At the ωB97M-V//r2SCAN+rVV10 level, the ligand transfer O* + CH3COCl → O-CO(CH3)* + Cl*, which hands Cl to a top Si atom (originally bonded to 4 O) on amorphous SiO2 with 1.4 free OH per nm² (1.45 nm² cell) (remark: not checked against measurements; a higher saddle may lie on the way; a lower path may exist; one patch of a glass that a learned potential made; the barrier may be largely the molecule's release from another site; the site is in a strained three-membered ring; the surface is metastable, as it has a lower form) shows an intrinsic activation energy (relative to the adsorbed reactant) of 1.89 eV, an E_TS − E_separated reactants of 0.92 eV and a reverse barrier of 2.52 eV. At the r2SCAN level, the fluorine-hydrogen pair (F_{O}–Hᵢ) in zircon (ZrSiO₄) (charge 0, C1 symmetry, local vibrational mode: the 2nd highest of 4, a bend or wag of H across its bond to Si) shows an ω_harm of 1371 1/cm and a harmonic frequency with ¹⁸O substituted for ¹⁶O at a nearby O site of 1370 1/cm. According to rev-vdW-DF2, CH₃ adsorbed on Al/Cu-terminated θ-CuAl₂ (101) slab has an adsorption zero-point energy difference, adsorbed minus free state of 0.13 eV, a net Bader charge of the adsorbate of -0.68 e, an adsorbate-induced work function change, one adsorbate per 1.41 nm² of -0.06 eV and a largest harmonic frequency of the adsorbed species of 3007 1/cm. According to HSE06-D3(BJ) on r2SCAN+rVV10 geometries, one P atom on free-standing monolayer h-BN with a single B vacancy whose 3 rim atoms are replaced by O (remark: barely checked against measurements) has an energy required to remove the atom from its most stable site to the free-atom state of 0.17 eV and an energy relative to an adatom on the pristine sheet, at its deepest site of 0.00 eV. At the ωB97M-V with measured sublimation enthalpies and rev-vdW-DF2's formation energy of the solid level, the reaction 2 Ni(Me-amd)2(g) + 11/2 [AlH(CH3)2]2(g) → Ni2Al3(s) + 2 Al(Me-amd)(CH3)2(g) + 6 Al(CH3)3(g) + 2 CH3NC(CH3)NCH2(g) + 13/2 H2(g) (Me-amd: N,N'-dimethylacetamidinate) (remark: this method missed its lab check) shows a heat of reaction at 298 K (ΔH) of -2.65 eV. According to scalar-relativistic PBE0, an isolated system of one neutral lanthanum atom and one neutral lead atom (lowest state identified, spin-unrestricted SCF) (remark: unlike r2SCAN's) has a number of spin-up minus spin-down electrons with the atoms 0.7 Å apart of 3. According to HSE06 on r2SCAN geometries, an O atom (bonded to 2 In and 2 Zn; 3.62 Å from the defect) at interstitial H (charge +1; as a hydroxyl; nearest metals Zn at 2.5 Å, Zn at 2.5 Å, Zn at 2.5 Å, Zn at 2.6 Å and Zn at 2.8 Å) in amorphous In-Ga-Zn oxide (In:Ga:Zn = 5:1:6) (remark: such values missed their lab check; a learned potential made the glass; includes a lasting rearrangement of the glass) has a C_Q (e²qQ/h) of ¹⁷O of 4.87 MHz. At the CCSD(T)//ωB97X-D3(BJ) level, the gas-phase dissociative ionization e⁻ + InMe(OSiMe3) → InMe⁺ + OSiMe3 + 2 e⁻ (remark: not checked against measurements) shows a thermochemical reaction threshold ΔE(0 K) of 10.16 eV. At the rev-vdW-DF2 level, O₂ on Si-terminated tetragonal WSi₂(112) in the presence of preadsorbed oxygen (12.9 × 10¹⁴ atoms/cm²) (A = 1.24 nm²) (remark: this method missed its lab check on clean surfaces; the surface itself rearranges; the layer rearranges into a higher form than its reference, and a lower one may exist; it may split as it lands; may include a further rebuilding of the surface) shows an E_ad (negative = bound) of -2.62 eV. At the LDA level, t-Hf₀.₂₅Zr₀.₇₅O₂:Gd (P42/nmc) with 6.25% Gd on the cation sublattice and 1.56% charge-compensating V_O on the O sublattice (no applied stress, one SQS realization with cell contents Zr₂₃Hf₇Gd₂O₆₃) (remark: not checked against measurements) shows a mean optical dielectric constant of 5.44. According to ωB97M-V/SMD//B3LYP-D4, the first saddle point along the reaction coordinate for Si–O cleavage by OH⁻ in water (SiO₂ modeled as a Si(OH)₃-OSi(OSiH₃)₃ cluster) (3 further explicit waters, etchant at 1 mol/L, associative path; at this point: Si-O forms and H transfer) has a Wiberg bond index of the Si–O bond to the leaving group of 0.58, an IAO charge on the central Si atom of 1.87 e, an IAO charge on the leaving O of -1.03 e and a Wiberg bond index of the forming Si–O bond of 0.30. At the B3LYP-D4/C-PCM level, the second intermediate in the aqueous cleavage of the Ge-O bond of GeF3-OSi(OH)3 (a cluster model of a silicate of Ge) by acid hydrolysis with H3O⁺ (3 further explicit waters, etchant at 1 mol/L, associative path; at this point: adduct) shows a Ge–O distance to the leaving group of 1.808 angstrom. According to HSE06 ΔSCF on r2SCAN geometries, a Zn atom (with a share of the trapped electrons; neighbours O at 1.97, 1.97 and 2.03 Å; nearest metal Zn at 2.77 Å; 1.75 Å from the defect) at an O vacancy with one H 2.3 Å away (charge -1; as H on metal; the missing O was bonded to 1 In and 3 Zn; the metals nearest to the vacant site are In at 1.5 Å, Zn at 1.7 Å, Zn at 1.9 Å, Zn at 2.4 Å and Zn at 3.4 Å) in amorphous In-Zn-O with In:Zn = 1:1 (remark: not checked against measurements; a learned potential made the glass; it may ionize in a larger cell; metals trap two of the electrons, and in HSE06 such forms are almost never as stable as charge +1; without the cell's charged background, about 0.2 eV higher per unit of positive charge) has a ΔE_B(Zn 2p) with respect to the pristine-film Zn average of -0.10 eV. According to HSE06 on r2SCAN+rVV10 geometries, aluminum–titanium co-doped tetragonal Hf₀.₅Zr₀.₅O₂ (P42/nmc), on 6.25% and 3.12% of cation sites respectively, with 1.56% of O sites vacant as compensation (no applied stress, one SQS realization with cell contents Zr₁₅Hf₁₄Al₂TiO₆₃) (remark: the same calculation in r2SCAN+rVV10 missed its lab check; the tetragonal cell is distorted, and is tetragonal only on average) has an energy difference from the polar Pca2_1 phase, E − E(Pca2_1) of -14.4 meV per formula unit. At the r2SCAN+rVV10 level, interstitial Ag in As2Se3 in C2/m shows a silver Bader net charge at a total defect charge of +1 of 0.41 e, a silver Bader net charge at a total defect charge of -1 of 0.40 e and a silver Bader net charge at a total defect charge of -3 of 0.25 e. At the LAK + Landauer transport level, the Sn impurity in a Σ3 [11̄0](112) symmetric tilt boundary of FCC Ir (substituted for Ir, areal solute concentration 5.52 atoms/nm²) (remark: the same calculation in r2SCAN missed its lab check on pure metals' clean boundaries; may not be converged) shows a solute-induced increase in specific grain boundary resistance of 0.317 fΩ m², a specific resistance of 0.920 fΩ m², a mean electron reflectivity of 64.4 % and a Landauer conductance per unit area of 0.7001 ×10¹⁵ S/m². At the r2SCAN on HSE06 geometries level, the aluminum-lanthanum pair (Al_{Zr}–La_{Hf}) in ordered Hf₀.₅Zr₀.₅O₂ in Pc (polar orthorhombic phase, Hf and Zr in alternate (001) planes, charge -1, spin 1/2, about C1 symmetry, nucleus: O with 1 O at 2.11 Å, 1 Zr at 2.12 Å and 2 Hf at 2.13 to 2.17 Å, 2.11 Å from the atom with the most spin) (remark: this charge is never the stable one) shows a ¹⁷O quadrupole coupling constant of -6.14 MHz and a site spin magnetisation (Voronoi-cell integration) of 0.442 electrons. According to PBEsol at r2SCAN's lattice, O on As's site next to a vacancy of Al in zinc-blende AlAs in F-43m (charge -2, C3v symmetry) has a ⟨d(O–Al)⟩ (defect O, 3 neighbors, 64-site cell, 1 k-point) of 1.926 angstrom. According to ωB97M-V//ωB97X-D3(BJ), the gas-phase dissociative electron attachment e⁻ + AsH(NEtMe)2 → AsH(NEtMe)⁻ + NEtMe (remark: not checked against measurements) has a thermochemical reaction threshold ΔE(0 K) of 1.32 eV. According to r2SCAN+rVV10, a Ge dangling bond (backed by two Si and one Ge) near the interface of SiO2 on relaxed Si0.75Ge0.25(001) (0.9 Å into the Si0.75Ge0.25 from interface 1, total charge 0, reaction: Ge• + H2 → Ge-H + H) (remark: one path at one site in one model; an end point may not be fully relaxed; the same calculation in HSE06 missed its lab check) has an asymptotic reaction energy (separated reactants to separated products) of 1.33 eV. At the HSE06 ΔSCF on r2SCAN geometries level, a metal with a share of the trapped electrons at interstitial H (charge -1; with two electrons trapped on metals) in amorphous InGaZnO_x (In/Ga/Zn molar ratio 2/3/1) (remark: not checked against measurements; a learned potential made the glass; without the cell's charged background, about 0.2 eV higher per unit of positive charge; some sites may ionize in a larger cell; some sites include a lasting rearrangement of the glass; most sites are probably less stable than at charge +1) shows a mean Zn 2p core-level binding-energy shift over 4 Zn sites (relative to the Zn mean in the defect-free film) of -0.46 eV, a lowest Zn 2p chemical shift from the mean zinc binding energy in the defect-free film (4 sites where the atom is zinc) of -0.76 eV and a highest Zn 2p core-level shift among 4 Zn sites, relative to the mean Zn 2p binding energy of the defect-free film of 0.18 eV. According to LC-ωPBE-D3(BJ)/SMD//B3LYP-D4 with no outer waters, the aqueous conversion of [WF2(OH)3(H2O)]⁻ (octahedral, triplet) to [WOF2(OH)]⁻ (square planar, singlet) (balanced by liquid water) (remark: not checked against measurements) has a ΔG⦵ at 25 °C of 52.8 kJ/mol. According to HSE06, O interstitial adjacent to the As-terminated In₀.₅Ga₀.₅As(001)/Al₂O₃ interface (3.1 Å into the In0.5Ga0.5As from interface 1, the upper As-terminated (001) face of In0.5Ga0.5As against Al2O3, bonded to 1 As + 1 Ga at charge 0, bonded to 1 Al + 1 Ga at charge -2) (remark: one site in one model; a metastable level; not converged with the cell's size; its depth differs with its charge; this method missed its lab check; includes rebonding) has a vertical transition level relative to the valence band maximum of In₀.₅Ga₀.₅As, q = -1 → -2 of 1.09 eV, a structural relaxation energy after vertical charging, q = -1 to q = -2 of 0.62 eV and a ΔQ (-1/-2) of 13.4 amu^½ Å. According to HISS, a Si vacancy with added 3 H near the interface of SiO2 on 4H-SiC(11-20) (2.3 Å into the 4H-SiC from interface 1) (remark: one site in one model; the defect moves or rebonds away from this site; a broken-symmetry spin state; not checked against measurements) has an energy required to remove 3 H as free atoms, with the charge staying at 0 of 11.46 eV.